Q: What does r2SCAN+rVV10 give for C8H5ClN2O (P21/c)?
A: The effective electron mass in the b direction is 1.8 mₑ and the electron m* (∥ a) is 3.1 mₑ.

Task: estimate the DFT-r2SCAN result for Ca6Si6O17(OH)2 xonotlite (P-1).
Answer: effective mass of electrons at an angle of 3° to the normal of the (100) plane 0.51 mₑ, electron effective mass at 3° from the b axis 0.53 mₑ and electron effective mass at 5° from the normal to the ab plane 0.55 mₑ

Q: What does r2SCAN+U give for UTa3O10 (uranium tantalum oxide) (Fddd)?
A: The electron m* (∥ a) is 9.9 mₑ.

Task: estimate the DFT-r2SCAN result for BaV12S16 (Cm).
Answer: effective electron mass in the c direction 4.8 mₑ, effective electron mass in the b direction 9.4 mₑ and effective mass of electrons normal to the (100) plane 38 mₑ

Task: estimate the r2SCAN+rVV10 result for ordered K0.8Na0.2I (R-3m).
Answer: m_e* (∥ ab) 0.33 mₑ and effective electron mass in the c direction 0.34 mₑ

Q: What does r2SCAN+rVV10 give for C8H5NO2 (P-1)?
A: The electron effective mass at 6° from the c axis is 1.5 mₑ, the electron effective mass at 7° from the a axis is 4.1 mₑ and the electron effective mass at 6° from the normal to the ac plane is 24 mₑ.

Q: What does DFT-r2SCAN give for Cs3MnO3 (cesium manganese oxide) (P-1)?
A: The electron effective mass at 35° from the normal to the ac plane is 1.7 mₑ, the electron effective mass at 29° from the c axis is 4.1 mₑ and the electron effective mass at 45° from the b axis is 6.2 mₑ.

Task: estimate the r2SCAN+rVV10 result for Rb3Ag2PuCl9 (rubidium silver plutonium chloride) (C2/m).
Answer: electron effective mass along [101] 1.9 mₑ, effective electron mass in the b direction 16 mₑ and effective mass of electrons at an angle of 17° to [10−1] 18 mₑ

Task: estimate the DFT-r2SCAN result for Gd2CoZnAs2O2 (P-4m2).
Answer: m_e* (∥ ab) 0.83 mₑ and effective electron mass in the c direction 1.2 mₑ

Task: estimate the r2SCAN+rVV10 result for ordered In0.5Al0.5F3 (C2/m).
Answer: effective mass of electrons at an angle of 6° to [101] 0.52 mₑ, effective mass of electrons at an angle of 7° to [10−1] 0.60 mₑ and effective electron mass in the b direction 0.73 mₑ

Q: What does r2SCAN+U give for La2ZnMnO6 (lanthanum zinc manganese oxide) (P21/c)?
A: The electron m* (∥ a) is 1.6 mₑ, the conduction-band effective mass normal to the (001) plane is 1.9 mₑ and the effective electron mass in the b direction is 4.4 mₑ.

Q: What does r2SCAN+U give for Mg6NiCoO8 (P4/mmm)?
A: The m_e* (∥ ab) is 29 mₑ.

Task: estimate the r2SCAN+rVV10 result for Cs3NdAc2Se6 (cesium neodymium actinium selenide) (C2/m).
Answer: effective electron mass in the b direction 0.48 mₑ, electron effective mass at 7° from the a axis 0.50 mₑ and electron effective mass at 7° from the normal to the ab plane 0.60 mₑ

Task: estimate the DFT-r2SCAN result for Cd3PtO2(BO3)2 (C2/m).
Answer: effective electron mass in the b direction 3.3 mₑ and effective electron mass in the c direction 11 mₑ

Task: estimate the r2SCAN+rVV10 result for PuSnBr6 (plutonium tin bromide) (C2/m).
Answer: electron effective mass at 9° from the a axis 5.2 mₑ and electron effective mass at 9° from the normal to the ab plane 24 mₑ

Q: What does r2SCAN+rVV10 give for RbDySnCl6 (rubidium dysprosium tin chloride) (P312)?
A: The m_e* (∥ ab) is 2.5 mₑ and the effective electron mass in the c direction is 3.0 mₑ.

Q: What does r2SCAN+rVV10 give for C28H30N4O4 (P-1)?
A: The electron effective mass at 8° from the c axis is 1.2 mₑ, the effective mass of electrons at an angle of 19° to the normal of the (100) plane is 5.0 mₑ and the electron effective mass at 19° from the b axis is 17 mₑ.

Task: estimate the r2SCAN+rVV10 result for TlICl (I4/mmm).
Answer: m_e* (∥ ab) 2.7 mₑ and effective electron mass in the c direction 0.28 mₑ

Q: What does DFT-r2SCAN give for Sr2InRhO5 (Cmc21)?
A: The effective electron mass in the b direction is 0.43 mₑ, the electron m* (∥ a) is 1.1 mₑ and the effective electron mass in the c direction is 1.1 mₑ.

Q: What does r2SCAN+rVV10 give for KPuSnS3 (potassium plutonium tin sulfide) (P21/m)?
A: The effective electron mass in the b direction is 3.6 mₑ and the electron effective mass along [101] is 21 mₑ.

Q: What does r2SCAN+rVV10 give for K5AuBr4 (C2/m)?
A: The effective electron mass in the b direction is 0.33 mₑ, the effective mass of electrons at an angle of 15° to the normal of the (100) plane is 23 mₑ and the electron effective mass at 15° from the c axis is 44 mₑ.

Q: What does r2SCAN+rVV10 give for AlPNCl5 (P-1)?
A: The electron effective mass along [10−1] is 1.8 mₑ, the electron effective mass at 10° from the normal to the ac plane is 22 mₑ and the effective mass of electrons at an angle of 16° to [101] is 29 mₑ.

Task: estimate the r2SCAN+rVV10 result for Rb2Ag2ZrS4 (rubidium silver zirconium sulfide) (C222).
Answer: effective electron mass in the b direction 0.39 mₑ, electron m* (∥ a) 0.41 mₑ and effective electron mass in the c direction 0.51 mₑ

Task: estimate the r2SCAN+rVV10 result for C10H12AgAsF6N4 (C2/c).
Answer: effective mass of electrons at an angle of 14° to [101] 2.0 mₑ, effective mass of electrons at an angle of 7° to [10−1] 4.3 mₑ and effective electron mass in the b direction 15 mₑ

Task: estimate the DFT-r2SCAN result for La2UPuN6 (lanthanum uranium plutonium nitride) (P21/c).
Answer: effective mass of electrons at an angle of 13° to the normal of the (100) plane 2.4 mₑ, effective electron mass in the b direction 4.3 mₑ and electron effective mass at 13° from the c axis 8.9 mₑ

Q: What does DFT-r2SCAN give for RbY(SeO3)2 (Pnma)?
A: The effective electron mass in the b direction is 2.3 mₑ, the effective electron mass in the c direction is 4.7 mₑ and the electron m* (∥ a) is 8.0 mₑ.

Q: What does r2SCAN+rVV10 give for KAs2F7 (P21/c)?
A: The effective electron mass in the c direction is 1.5 mₑ, the effective electron mass in the b direction is 4.0 mₑ and the effective mass of electrons normal to the (100) plane is 34 mₑ.

Task: estimate the r2SCAN+rVV10 result for Na2In2GeSe6 (Cc).
Answer: effective mass of electrons at an angle of 9° to the normal of the (100) plane 0.34 mₑ, effective electron mass in the b direction 0.38 mₑ and electron effective mass at 9° from the c axis 0.40 mₑ

Q: What does r2SCAN+rVV10 give for RaAu2F12 (P-4m2)?
A: The m_e* (∥ ab) is 2.9 mₑ and the effective electron mass in the c direction is 0.83 mₑ.

Q: What does DFT-r2SCAN give for NaEuCu2F8 (sodium europium copper fluoride) (I422)?
A: The m_e* (∥ ab) is 33 mₑ.

Task: estimate the DFT-r2SCAN result for Y2BiSbO8 (Cmmm).
Answer: electron m* (∥ a) 0.29 mₑ, effective electron mass in the c direction 0.31 mₑ and effective electron mass in the b direction 0.52 mₑ

Task: estimate the r2SCAN+U result for Cs3K3CoF8 (cesium potassium cobalt fluoride) (C2/m).
Answer: electron m* (∥ a) 0.59 mₑ, effective electron mass in the b direction 0.60 mₑ and conduction-band effective mass normal to the (001) plane 0.89 mₑ